When In substituting for Si (In_Si) (next to 3 C) in rhombohedral CSi3 [R3m, No. 160] (1/21 substitution) is calculated with r²SCAN+D3(BJ), the DOS within ~0.4 eV of E_F is 0.115 states/eV per atom. We ran DFT-LDA on the (001) surface of Mo [Im-3m] (9.4 Å film) and found that its E_vac − E_F is 4.29 eV. As measured, the (001) surface of Mo (Im-3m) has a work function of 4.5 eV (single crystal, (001) face, thermionic emission). We ran PET-OMat-S+D3(BJ) (machine-learned potential) on a sheet of WMo3S8 [Cm] (1 layer) and found that its cleaving energy is 0.49 J m⁻². When trigonal InBNP (11-20) [P3m1, No. 156] (t_film = 6.8 Å) is calculated with GGA-PBE, the ionisation energy is 4.83 eV. We ran r²SCAN+SOC on the (110) surface of ScTaRu2 [Fm-3m] (4.4 Å film) (remark: doubtful) and found that its DOS at the Fermi level is 0.480 states/eV per atom. When NaNCO [R3m] is calculated with HSE06@PBE, the theoretical smallest direct gap is 6.223 eV. We ran PBE+D3(BJ) on a two-dimensional crystal of monoclinic ordered MoSe0.5Te1.5 [Pm, No. 6] (1 layer thick) and found that its average nearest-neighbor distance is 2.659 Å, its thickness t measured between outermost atomic centres is 10.47 Å, its unit-cell parameter a is 3.396 Å and its unit cell dimension b is 6.218 Å. We ran MACE-MPA-0 (machine-learned potential) on tetragonal Co2ThSi2 [I4/mmm, No. 139] and found that its lowest ω_opt(Γ) (< 0 if imaginary) is 118.8 1/cm. When orthorhombic Co5Fe3 [Amm2, No. 38] is calculated with PET-OMat-S (machine-learned potential), the ΔH_f is 0.05 eV per atom. When a two-dimensional crystal of rhombohedral GaS [R-3m, No. 166] (2-layer-thick film) is calculated with r²SCAN+D3(BJ), the cleaving energy is 0.27 J m⁻². When monoclinic YLuO3 [C2/m, No. 12] is calculated with r²SCAN, the conduction-band effective mass is 0.82 m₀. When a neutral Sn-on-S antisite (next to 1 Sn and 2 Zr) in Zr2TiSnS8 [C2/m] (24-atom cell) is calculated with DFT-LDA (remark: doubtful), the total magnetization of the cell is 0.319 μ_B and the largest local magnetic moment (spin contribution) is 0.118 μ_B. When HfTiSn2S5Se3 [Pm] is calculated with DFT-LDA (remark: doubtful: it includes the strain energy of another functional's geometry), the ΔH_f is -0.88 eV per atom. When orthorhombic IrSbTe (010) [Pca2_1, No. 29] (t_film = 12.8 Å) is calculated with HSE06@PBE, the ionisation energy is 5.32 eV. When N substituting for S (N_S) (3-fold site) in monoclinic MgSr2B2S6 [C2/m, No. 12] (1/18 substitution) is calculated with r²SCAN+D3(BJ)-ATM (remark: doubtful), the theoretical widest band gap in the vicinity of the Fermi level is 1.133 eV. When a (001)-oriented slab of Cu5Au (t_film ≈ 13 Å, surface ∥ parent {111}_cubic, outermost Cu → Mg) is calculated with WC, the DOS within ~0.2 eV of E_F is 0.358 states/eV per atom. We ran GGA-PBE on cubic AlCo4CuSe8 [F-43m, No. 216] and found that its ΔH_f is -0.38 eV per atom. We ran SevenNet-l3i5 (machine-learned potential) on S substituting for O (S_O) in orthorhombic CsO [Immm, No. 71] (1/16 substitution) and found that its substitutional energy is -0.10 eV. We ran GGA-PBE on zinc-blende BiIn (remark: doubtful) and found that its DOS within ~0.2 eV of E_F is 0.116 states/eV per atom. When wurtzite AlAs is calculated with GGA-PBEsol, the unit-cell parameter a is 4.003 Å and the c is 6.580 Å. When trigonal CaSr2F6 [P-3m1, No. 164] is calculated with DFT-LDA, the directionally averaged hole effective mass (harmonic mean) is 2.975 m₀, the G_Hill is 39.14 GPa, the E_Hill is 102.7 GPa, the elastic stiffness c11 is 139.2 GPa and the elastic stiffness c12 is 65.75 GPa. When Mo3S4SeTe [Cm] is calculated with r²SCAN+D3(BJ), the ΔH_f is -0.88 eV per atom. When a neutral missing O atom (v_O) in cubic TiSrO3 (35-atom host supercell, chemical potentials taken from the elemental phases) is calculated with AM05 (remark: doubtful: it includes the strain energy of another functional's geometry), the E_f is 5.28 eV. When cubic In3NbN4 [Pm-3m, No. 221] is calculated with GGA-PBEsol, the DOS within ~0.4 eV of E_F is 0.377 states/eV per atom, the G_Hill is 74.49 GPa, the E_Hill is 198.2 GPa, the highest Gamma-point phonon wavenumber of the calculated cell is 492.9 1/cm and the energy relative to the composition-weighted average of InN and NbN in their Fm-3m forms is 238.6 meV/atom. When a two-dimensional crystal of monoclinic ordered WS0.5Se1.5 [P2/m, No. 10] (2-layer-thick film) is calculated with PET-MAD-S 1.6+D3(BJ) (machine-learned potential), the cleaving energy is 0.45 J m⁻². When Bi substituting for Pt (site 2 of 3) in Pt3TeSe5 [P3m1] (1 in 12) is calculated with PET-MAD-S 1.6 (machine-learned potential) (remark: doubtful: it includes the strain energy of another functional's geometry), the substitutional energy is 1.11 eV. When Zr2TiNbN4 [C2/m] is calculated with PET-MAD-S 1.6 (machine-learned potential), the ΔH_f is -1.74 eV per atom. We ran revPBE on the (010) surface of LuTaO4 [Pc] (15.1 Å film) (remark: doubtful: it includes the strain energy of another functional's geometry) and found that its surface formation energy is 0.11 J m⁻². We ran GGA-PBEsol on the (101) surface of MnFe [P4/mmm] (9.9 Å film) (remark: doubtful) and found that its DOS within ~0.2 eV of E_F is 1.696 states/eV per atom. We ran GGA-PBE on the (100) surface of LaCo2GeSi [I4mm] (8.0 Å film) and found that its DOS within ~0.2 eV of E_F is 0.724 states/eV per atom. When δ-NbN is calculated with GGA-PBE, the DOS within ~0.4 eV of E_F is 0.445 states/eV per atom. When tetragonal TaRhO4 [I4_1md, No. 109] is calculated with mBJ, the theoretical band-gap energy is 2.25 eV.